DFT results

* trigonal ZrSiC2 (P3m1), -1.5% isotropic strain within the (0001) plane: r²SCAN energy relative to the unstrained cell 4.845 meV/atom, mean in-plane stress, positive in tension -3.875 GPa